| formula | case | theory | remark | result |
|---|---|---|---|---|
| aqueous cleavage of the Hf-O bond of Hf(OH)3-OY(OH)2(H2O) (a cluster model of doped or mixed HfO2) by F⁻ | 3 extra explicit H2O, [etchant] = 1 M, incoming ligand coordinates to the metal first | ωB97M-V/SMD//B3LYP-D4 | this method missed its lab check; the metal has fewer neighbors than in many solids, so may react far more easily than its film; the metal may hold too few waters; ωB97M-V's barriers on metals are below measured ones; forms with a further bridge, which can be much lower, were left out | maximum Gibbs energy rise from the reactants or any minimum to a later transition state at 25 °C 58.5 kJ/mol; log₁₀(k_TST/s⁻¹) per bond (25 °C, [etchant] = 1 M) 2.6 |
| the gas-phase dissociative ionization e⁻ + CH2FCH2 → C2H3F⁺ + H + 2 e⁻ | parent molecule: 2-fluoroethyl radical | B2GP-PLYP-D3(BJ)//ωB97X-D3(BJ) | not checked against measurements | thermodynamic energy threshold E_thr at 0 K 11.50 eV |
| InGaZnO4 in the amorphous phase | Zn atom (bonded to 4 O; to 5 O without the defect; 2.42 Å from the defect) at an O vacancy (charge 0; the missing O was bonded to 1 In, 1 Ga and 1 Zn; nearest metals Ga at 1.8 Å, In at 2.1 Å, Zn at 2.4 Å, Ga at 2.8 Å and Ga at 3.2 Å) | HSE06 on r²SCAN geometries | such values missed their lab check; a learned potential made the glass; it may ionize in a larger cell | electric quadrupole interaction constant C_Q(⁶⁷Zn) 41.3 MHz |
| surface reaction HCOO_ads → HCO_ads + O_ads on single-crystal Ru(10-11) | - | harmonic transition-state theory on optB88-vdW//rev-vdW-DF2 | the same calculation in rev-vdW-DF2 missed its lab check on barriers | decadic logarithm of the forward rate coefficient in s⁻¹ at 200 °C 4.3; decadic logarithm of the forward rate coefficient in s⁻¹ at 300 °C 5.7; decadic logarithm of the forward rate coefficient in s⁻¹ at 400 °C 6.7; log10 of the reverse rate coefficient in s⁻¹ per surface site at 300 °C, for unit coverages of the reacting species 0.8 |
| the gas-phase ion-pair formation e⁻ + CoOF → CoO⁺ + F⁻ + e⁻ | - | PBE0-D3(BJ)//ωB97X-D3(BJ) | not checked against measurements | thermodynamic energy threshold E_thr at 0 K 10.38 eV |
| perovskite SrTiO3 with 2 Ti replaced by Hf in a supercell of 8 formula units | one quasi-random cell, stress-free, space group Cmc21, pseudocubic axes a ≤ b ≤ c, single domain at 0 K and fixed strain | DFT-LDA | the same calculation in r2SCAN+rVV10 missed its lab check; a very soft mode makes the permittivity uncertain along one axis; functionals give different space groups; the cell is polar, so this may be a frozen ferroelectric's response; omits the quantum motion that keeps real SrTiO3 non-polar | ⟨ε_s⟩ 293; static dielectric tensor component ε_aa 408; static permittivity in the b direction 408; total (ionic + electronic) dielectric constant in the c direction 61.7 |
| dissociative electron attachment to gas-phase GaH(NH2)2 forming NH2⁻ and GaH(NH2) | - | CCSD(T)//ωB97X-D3(BJ) | not checked against measurements | thermodynamic energy threshold E_thr at 0 K 3.21 eV |
| atomic F adsorbed on a free monolayer of h-BN | coverage of 0.74 nm⁻² | RPBE-D3//r²SCAN+rVV10 | not checked against measurements; the gap nearly closes, so it's sensitive to the cell and method | E_slab+ads − E_slab − E_ads,free -1.67 eV; adsorption energy with respect to 1/2 F2(g) -0.69 eV |